Computed values

HSE06 run on monoclinic InGaZnO4 (indium gallium zinc oxide) (P2/m, monoclinic), vacancy–Ga defect pair (V_Zn–Ga_Zn), Ga and Zn ordered in rows, charge 0, spin 1/2, about Cs symmetry, nucleus: Zn with 4 O at 1.96 to 2.02 Å, 4.38 Å from the atom with the most spin (remark: this charge is never the stable one; the isotropic part lacks core polarization) finished: ⁶⁷Zn HFC tensor eigenvalue of least magnitude = -1.47 MHz, intermediate-magnitude principal value of the ⁶⁷Zn hyperfine tensor = -2.15 MHz, ⁶⁷Zn A-tensor principal value (largest by magnitude) = -2.69 MHz
HSE06 run on wurtzite ZnO (P63mc), Mg on Zn's site next to a vacancy of Zn, charge +1, spin 3/2, about Cs symmetry, nucleus: Zn with 4 O at 1.94 to 2.00 Å, 2.0 Å from the atom with the most spin, mean of 2 alike, the lower in isotropic coupling's size of 2 such (remark: the isotropic part lacks core polarization) finished: ⁶⁷Zn HFC tensor eigenvalue of least magnitude = -5.44 MHz, intermediate-magnitude principal value of the ⁶⁷Zn hyperfine tensor = -5.93 MHz, ⁶⁷Zn A-tensor principal value (largest by magnitude) = -7.51 MHz
HSE06 run on Si (elemental silicon), H–Zn defect pair (H_i–Zn_Si), charge 0, spin 1/2, about C1 symmetry, nucleus: Zn with 1 H at 1.75 Å and 3 Si at 2.33 to 2.39 Å, part of the defect, 2.39 Å from the atom with the most spin (remark: probably depends on the cell's size; the isotropic part lacks core polarization) finished: ⁶⁷Zn HFC tensor eigenvalue of least magnitude = -3.35 MHz, intermediate-magnitude principal value of the ⁶⁷Zn hyperfine tensor = -35.3 MHz, ⁶⁷Zn A-tensor principal value (largest by magnitude) = -37.9 MHz